First-principles data

crystal; system; method; remark; result
an isolated pair of neutral Ti and Ga atoms; lowest electronic state found, head-on collision, by centre-of-mass energy; scalar-relativistic Hartree-Fock; not checked against measurements; "apsis of the collision at 1 eV 2.159 angstrom; apsis of the collision at 3 eV 1.921 angstrom; apsis of the collision at 10 eV 1.608 angstrom; apsis of the collision at 30 eV 1.304 angstrom; apsis of the collision at 100 eV 1.001 angstrom; apsis of the collision at 300 eV 0.745 angstrom"
an isolated pair of neutral P and I atoms; lowest electronic state found, head-on collision, by centre-of-mass energy; scalar-relativistic ωB97M-V; not checked against measurements; "apsis of the collision at 1 eV 1.878 angstrom; apsis of the collision at 3 eV 1.796 angstrom; apsis of the collision at 10 eV 1.627 angstrom; apsis of the collision at 30 eV 1.403 angstrom; apsis of the collision at 100 eV 1.098 angstrom; apsis of the collision at 300 eV 0.821 angstrom"
an isolated pair of neutral I and Os atoms; lowest electronic state found, head-on collision, by centre-of-mass energy; scalar-relativistic PBE0; "not checked against measurements; lacks spin-orbit coupling, which matters here"; "apsis of the collision at 1 eV 1.981 angstrom; apsis of the collision at 3 eV 1.904 angstrom; apsis of the collision at 10 eV 1.746 angstrom; apsis of the collision at 30 eV 1.539 angstrom; apsis of the collision at 100 eV 1.270 angstrom"
single gas-phase pair of neutral Ne and Se atoms; lowest-energy electronic solution found, head-on encounter, energy as ECM; scalar-relativistic PBE0; not checked against measurements; "apsis of the collision at 1 eV 2.132 angstrom; apsis of the collision at 3 eV 1.746 angstrom; apsis of the collision at 10 eV 1.369 angstrom; apsis of the collision at 30 eV 1.114 angstrom; apsis of the collision at 100 eV 0.869 angstrom; apsis of the collision at 300 eV 0.660 angstrom"
single gas-phase pair of neutral As and Ir atoms; lowest-energy electronic solution found, head-on encounter, energy as ECM; scalar-relativistic r2SCAN; not checked against measurements; "apsis of the collision at 1000 eV 0.676 angstrom; apsis of the collision at 3000 eV 0.501 angstrom"
single gas-phase pair of neutral Be and Xe atoms; lowest-energy electronic solution found, head-on encounter, energy as ECM; scalar-relativistic r2SCAN; not checked against measurements; "apsis of the collision at 1000 eV 0.382 angstrom; apsis of the collision at 3000 eV 0.2368 angstrom"
an isolated pair of neutral Ge and Pt atoms; lowest electronic state found, head-on collision, by centre-of-mass energy; scalar-relativistic r2SCAN; not checked against measurements; "apsis of the collision at 1000 eV 0.674 angstrom; apsis of the collision at 3000 eV 0.4987 angstrom"
an isolated pair of neutral Cu and Pd atoms; lowest electronic state found, head-on collision, by centre-of-mass energy; scalar-relativistic PBE0; not checked against measurements; "apsis of the collision at 1 eV 1.824 angstrom; apsis of the collision at 3 eV 1.715 angstrom; apsis of the collision at 10 eV 1.531 angstrom; apsis of the collision at 30 eV 1.319 angstrom; apsis of the collision at 100 eV 1.063 angstrom; apsis of the collision at 300 eV 0.830 angstrom"
single gas-phase pair of neutral Ga and Rh atoms; lowest-energy electronic solution found, head-on encounter, energy as ECM; scalar-relativistic ωB97M-V; not checked against measurements; "apsis of the collision at 1000 eV 0.617 angstrom; apsis of the collision at 3000 eV 0.4467 angstrom"
single gas-phase pair of neutral Cd and Ta atoms; lowest-energy electronic solution found, head-on encounter, energy as ECM; scalar-relativistic PBE0; not checked against measurements; "apsis of the collision at 300 eV 0.967 angstrom; apsis of the collision at 1000 eV 0.730 angstrom; apsis of the collision at 3000 eV 0.538 angstrom"
single gas-phase pair of neutral B and Au atoms; lowest-energy electronic solution found, head-on encounter, energy as ECM; scalar-relativistic Hartree-Fock; not checked against measurements; "apsis of the collision at 1000 eV 0.4271 angstrom; apsis of the collision at 3000 eV 0.2795 angstrom"
an isolated pair of neutral Xe and Hg atoms; lowest electronic state found, head-on collision, by centre-of-mass energy; scalar-relativistic r2SCAN; not checked against measurements; "apsis of the collision at 1000 eV 0.784 angstrom; apsis of the collision at 3000 eV 0.575 angstrom"